First-principles data

AgCuMgSiS4 (I-4) / HSE06 / theoretical band gap Eg: 3.03 eV
V5O9 (C2/c) / r2SCAN / ρ: 4.39 g/cc / formation energy ΔEcp relative to the most competing phases: 77 meV/atom / E_coh per atom: 6.09 eV per atom / N(EF): 0.19 per eV per atom
Ac₂MgHfTe₆(10-2) surface (P2₁/c, monoclinic) / r²SCAN+rVV10 / surface formation energy: 0.67 J m⁻²
Cs₂Ba₂TiNb₂O₁₀ (Cmcm, orthorhombic) / r2SCAN / magnetization M: 0.00 μB/atom
CdTa₃S₆ (P6₃22, hexagonal) / r2SCAN / magnetization M: 0.00 μB/atom
Ni(BF₄)F (I-4, tetragonal) / r²SCAN+U+rVV10 / ΔEf: -2.69 eV per atom
Hf₃ReOs₂N(110) surface (Fd-3m, cubic) / r2SCAN / surface formation energy: 2.83 J m⁻²
K₃In₂AlTe₆ (I4/mcm, tetragonal) / r²SCAN+rVV10 / ρ: 4.74 g/cc / formation energy ΔEcp relative to the most competing phases: 3 meV/atom / E_coh per atom: 3.14 eV per atom
AgIrTe4 (P2/m) / r²SCAN+rVV10 / shear modulus: 30 GPa / Young's modulus (Y): 73 GPa
Ta₄W₂C₅ (C2/m, monoclinic) / r2SCAN / magnetization M: 0.00 μB/atom
Hf₄In₂C₃ (P-3m1, trigonal) / r²SCAN+rVV10 / volume per atom: 16.0 A^3/atom
Na2Pb2(SO4)3 (I213) / HSE06 / theoretical minimum direct band gap: 6.01 eV
Ba₅Bi₂O₂ (P4/mmm, tetragonal) / HSE06 / theoretical band gap Eg: 0.71 eV
Ni₁₂Ge₈BAs₃ (Pm, monoclinic) / a learned potential, on a structure that the potential relaxed and DFT didn't / mean atomic volume of the structure optimised with a machine-learned potential and not with DFT: 12.96 A^3/atom / formation energy from a machine-learning potential on its own relaxed structure without DFT relaxation: -0.263 eV per atom / ML-potential decomposition energy (negative if stable, structure relaxed by the potential and not by DFT): 70 meV/atom
Ag₂Si₂O₅ (I4/mcm, tetragonal) / HSE06 / theoretical band gap Eg: 2.97 eV
InAlO3 (P63mc) / r2SCAN / magnetization M: 0.00 μB/atom